Q: What does DFT-PBEsol give for cleavage through a sheet of interstitial H in the (0001) plane of Co in P63/mmc (19.12 H per nm² or 1 per primitive cell of the plane, neutral cell, cut between atomic planes 1.98 Å apart)?
A: The decohesion energy without relaxation at a separation of 0.25 Å beyond the equilibrium interplanar spacing is 0.384 J/m^2, the decohesion energy without relaxation at a separation of 0.45 Å beyond the equilibrium interplanar spacing is 0.962 J/m^2, the decohesion energy without relaxation at a separation of 0.65 Å beyond the equilibrium interplanar spacing is 1.563 J/m^2, the decohesion energy without relaxation at a separation of 0.9 Å beyond the equilibrium interplanar spacing is 2.212 J/m^2, the decohesion energy without relaxation at a separation of 1.4 Å beyond the equilibrium interplanar spacing is 3.037 J/m^2 and the decohesion energy without relaxation at a separation of 2.2 Å beyond the equilibrium interplanar spacing is 3.521 J/m^2.

Q: What does DFT (r2SCAN) give for cleavage through a sheet of Cr on Al sites in the (111) plane of Al in Fm-3m (3.63 Cr per nm² or 1 per 4 primitive cells of the plane, neutral cell, cut between atomic planes 2.30 Å apart)?
A: The decohesion energy without relaxation at a separation of 0.25 Å beyond the equilibrium interplanar spacing is 0.167 J/m^2, the decohesion energy without relaxation at a separation of 0.45 Å beyond the equilibrium interplanar spacing is 0.437 J/m^2, the decohesion energy without relaxation at a separation of 0.5 Å beyond the equilibrium interplanar spacing is 0.510 J/m^2, the decohesion energy without relaxation at a separation of 0.65 Å beyond the equilibrium interplanar spacing is 0.725 J/m^2, the decohesion energy without relaxation at a separation of 0.9 Å beyond the equilibrium interplanar spacing is 1.039 J/m^2 and the decohesion energy without relaxation at a separation of 1.4 Å beyond the equilibrium interplanar spacing is 1.470 J/m^2.

Q: What does DFT (r2SCAN) give for mode I cleavage on (111) in Ru in Fm$\bar{3}$m (cleaved between atomic layers spaced 2.19 Å apart)?
A: The decohesion energy without relaxation at a separation of 0.15 Å beyond the equilibrium interplanar spacing is 0.191 J/m^2, the decohesion energy without relaxation at a separation of 0.3 Å beyond the equilibrium interplanar spacing is 0.623 J/m^2, the decohesion energy without relaxation at a separation of 0.45 Å beyond the equilibrium interplanar spacing is 1.174 J/m^2, the decohesion energy without relaxation at a separation of 0.51 Å beyond the equilibrium interplanar spacing is 1.403 J/m^2, the decohesion energy without relaxation at a separation of 0.6 Å beyond the equilibrium interplanar spacing is 1.748 J/m^2 and the decohesion energy without relaxation at a separation of 0.8 Å beyond the equilibrium interplanar spacing is 2.474 J/m^2.

Q: What does DFT (r2SCAN) give for brittle cleavage on a (0001) plane containing an interstitial hydrogen layer in SiC in P6$_3$mc (4H stacking, 1 H per primitive (1×1) surface cell (12.2 per nm²), neutral supercell, separated between atomic planes initially 1.89 Å apart, one half ending in Si and the other in C) (remark: may depend on the slab's thickness; the guests by themselves already part the crystal)?
A: The energy per unit area to pull the two halves far apart without relaxation is 0.161 J/m^2.